Compound, Space group, Functional, Remark, Result, experimental value
monoclinic LiAlSiGeO6, "P2, monoclinic", PBEsol, -, density 2.741 g/cm³; mean distance to the nearest neighbour 1.704 Å; lattice constant a 5.330 Å; lattice constant b 5.617 Å; lattice constant c 5.374 Å; β of the conventional cell 119.7 °, -
triclinic Zn5Cd3Te8, "P1, triclinic", PBEsol, -, density 4.909 g/cm³; mean distance to the nearest neighbour 2.641 Å; lattice constant a 8.245 Å; lattice constant b 8.485 Å; lattice constant c 8.746 Å; mean distance from Zn to its 4 nearest neighbours 2.658 Å, -
Ta2TiNb3W8Cr2, Pm, r2SCAN, -, density 14.73 g/cm³; mean distance to the nearest neighbour 2.656 Å; lattice constant a 7.746 Å; lattice constant b 4.493 Å; lattice constant c 7.782 Å; β of the conventional cell 109.5 °, -
Ca3CdO2S2, Pmm2, HSE06, -, density 3.640 g/cm³; mean distance to the nearest neighbour 2.359 Å; lattice constant a 3.852 Å; lattice constant b 4.579 Å; lattice constant c 8.503 Å; mean distance from Ca to its nearest neighbour 2.278 Å, -
rock salt yttrium antimonide, -, PBEsol, -, density 6.115 g/cm³; mean distance to the nearest neighbour 3.058 Å; mean distance from Y to its 6 nearest neighbours 3.058 Å, density = 5.97 g/cm³ (298 K)
Sn4Se3S2, Cm, r2SCAN, -, density 5.407 g/cm³; mean distance to the nearest neighbour 2.740 Å; lattice constant a 12.88 Å; lattice constant b 5.735 Å; lattice constant c 9.115 Å; β of the conventional cell 135.0 °, -
Nb3TeSe, Fmm2, r²SCAN+D3(BJ), -, density 7.727 g/cm³; mean distance to the nearest neighbour 2.724 Å; lattice constant a 4.858 Å; lattice constant b 14.62 Å; lattice constant c 17.62 Å; mean distance from Te to its 5 nearest neighbours 2.887 Å, -
orthorhombic Co6CuPd, "Pmm2, orthorhombic", r2SCAN, -, density 9.502 g/cm³; mean distance to the nearest neighbour 2.459 Å; mean distance from Cu to its 12 nearest neighbours 2.564 Å; mean distance from Pd to its 12 nearest neighbours 2.578 Å, -
orthorhombic La3YPtCu3, "Pmm2, orthorhombic", r2SCAN, -, density 7.604 g/cm³; mean distance to the nearest neighbour 2.868 Å; lattice constant a 3.891 Å; lattice constant b 4.559 Å; lattice constant c 10.97 Å; mean distance from Y to its 7 nearest neighbours 3.039 Å, -
rhombohedral MoW3Cr9, "R3m, rhombohedral", r2SCAN, -, density 11.09 g/cm³; mean distance to the nearest neighbour 2.448 Å; lattice constant a 4.719 Å; lattice constant c 25.99 Å; mean distance from W to its 15 nearest neighbours 2.805 Å; mean distance from Mo to its 15 nearest neighbours 2.807 Å, -
monoclinic Mn2SiGe, "P21, monoclinic", PBEsol, -, density 7.398 g/cm³; mean distance to the nearest neighbour 2.305 Å; mean distance from Si to its 13 nearest neighbours 2.611 Å; mean distance from Ge to its 13 nearest neighbours 2.624 Å, -
hexagonal La6CuAuAl6Si4, "P-62m, hexagonal", r2SCAN, -, density 5.636 g/cm³; mean distance to the nearest neighbour 2.851 Å; lattice constant a 7.260 Å; lattice constant c 8.830 Å; mean distance from Cu to its 9 nearest neighbours 2.801 Å; mean distance from Au to its 9 nearest neighbours 2.869 Å, -
triclinic TaNbSn2S4Se4, "P-1, triclinic", r²SCAN+D3(BJ), -, density 5.591 g/cm³; mean distance to the nearest neighbour 2.550 Å; lattice constant a 7.002 Å; lattice constant b 7.142 Å; lattice constant c 7.169 Å; mean distance from Nb to its 6 nearest neighbours 2.534 Å, -
Co3SiGe3, Cm, r2SCAN, -, density 7.474 g/cm³; mean distance to the nearest neighbour 2.338 Å; lattice constant a 11.07 Å; lattice constant b 3.679 Å; lattice constant c 4.722 Å; β of the conventional cell 102.4 °, -
Hf2TiPtS8, P2/m, HSE06+D3, -, density 5.657 g/cm³; mean distance to the nearest neighbour 2.457 Å; lattice constant a 6.095 Å; lattice constant b 3.540 Å; lattice constant c 11.65 Å; β of the conventional cell 90.27 °, -
monoclinic FrAgSnCl2F4, "C2, monoclinic", HSE06, -, density 4.123 g/cm³; mean distance to the nearest neighbour 2.272 Å; lattice constant b 10.70 Å; lattice constant c 6.798 Å; β of the conventional cell 99.49 °; mean distance from F to its nearest neighbour 1.973 Å, -
monoclinic Au2Ag2Sn, "C2/c, monoclinic", PBEsol, -, density 13.47 g/cm³; mean distance to the nearest neighbour 2.878 Å; lattice constant b 5.183 Å; mean distance from Sn to its 12 nearest neighbours 2.954 Å, -
orthorhombic Y4CoNi2Ga, "Pmm2, orthorhombic", PBEsol, -, density 6.207 g/cm³; mean distance to the nearest neighbour 2.663 Å; lattice constant a 3.757 Å; lattice constant b 4.142 Å; lattice constant c 10.35 Å; mean distance from Co to its 2 nearest neighbours 2.456 Å, -
monoclinic Al3BNAs2P, "Cm, monoclinic", r2SCAN, -, density 3.582 g/cm³; mean distance to the nearest neighbour 2.008 Å; mean distance from P to its 3 nearest neighbours 2.201 Å; mean distance from As to its 3 nearest neighbours 2.318 Å, -
rhombohedral SrCa2Ga9, "R-3m, rhombohedral", PBEsol, doubtful, density 5.473 g/cm³; mean distance to the nearest neighbour 2.821 Å; lattice constant c 26.33 Å, -
monoclinic Al4AsPSb2, "P2/m, monoclinic", r2SCAN, -, density 4.712 g/cm³; mean distance to the nearest neighbour 2.646 Å; mean distance from As to its 6 nearest neighbours 2.612 Å; mean distance from P to its 6 nearest neighbours 2.563 Å, -
monoclinic Mg2Hg2Se3S, "Pm, monoclinic", r2SCAN, -, density 5.540 g/cm³; mean distance to the nearest neighbour 2.539 Å; lattice constant a 5.996 Å; lattice constant b 4.258 Å; lattice constant c 8.438 Å; β of the conventional cell 90.09 °, -
orthorhombic NbV3Au2, "Amm2, orthorhombic", r2SCAN, -, density 11.51 g/cm³; mean distance to the nearest neighbour 2.655 Å; lattice constant a 3.366 Å; lattice constant b 4.175 Å; lattice constant c 13.13 Å; mean distance from Nb to its 12 nearest neighbours 2.821 Å, -
tetragonal HfZr5Au2N2, "I4/mmm, tetragonal", r2SCAN, -, density 10.05 g/cm³; mean distance to the nearest neighbour 2.393 Å; lattice constant a 6.287 Å; lattice constant c 8.835 Å; mean distance from Hf to its 2 nearest neighbours 2.177 Å; mean distance from Zr to its 2 nearest neighbours 2.226 Å, -